With detailed balance with unit sticking on r2SCAN+rVV10//rev-vdW-DF2, we obtain for MoO₂Br on the (321) surface of molybdenum (remark: the same calculation in rev-vdW-DF2 missed its lab check on binding energies; some starts fell apart, so it may be short-lived) a log10(k_des/s⁻¹) at 200 °C of -57.9, a log10(k_des/s⁻¹) at 300 °C of -44.6 and a log10(k_des/s⁻¹) at 400 °C of -35.2.
With HSE06, we obtain for the silicon interstitial in YAG (Y₃Al₅O₁₂) (space group Ia-3d) (Δμ_i = 0 for all elements, relative to the elemental phases) (remark: a lower state may be missing; not checked against measurements) a midgap formation energy of 2.54 eV, a lowest-formation-energy charge state at midgap of 4 e, a defect formation energy at the valence band maximum (q = +4) of -10.05 eV, a defect formation energy at the valence band maximum (q = +2) of -2.57 eV and a defect formation energy at the valence band maximum (q = 0) of 7.77 eV.
With RPBE//rev-vdW-DF2, we obtain for the reaction Al(C2H5)2Br* → Al(C2H5)Br* + C2H5* on Al/Sc-terminated Al3Sc(111) an activation energy from the adsorbed reactant of 0.61 eV and a TS energy vs. gas-phase reactant of 0.09 eV.
Calculations on the reaction O-H* + MoO2Cl2 → O-MoO2Cl* + HCl at a full inhibitor layer of CF3C2H4SH (bound by CF3C2H4SH + OH* → C3H4SF3* + H2O; 2.7 per nm²) on amorphous Al₂O₃ with 7.2×10¹⁴ OH/cm² (cell footprint 1.11 nm², gas pressure set to 10 Pa) with transition-state theory on r2SCAN+rVV10 (remark: not checked against measurements; an unconfirmed saddle; one patch of a glass that a learned potential made; the separated products may be too high; the slab has a lower form; with estimated vibrations) yield a log₁₀ of the net reaction rate per surface site (s⁻¹) at 250 °C, side reactions ignored of -0.3, a log₁₀ of the net reaction rate per surface site (s⁻¹) at 400 °C, side reactions ignored of -0.3 and a log₁₀ of the net reaction rate per surface site (s⁻¹) at 550 °C, side reactions ignored of -0.2.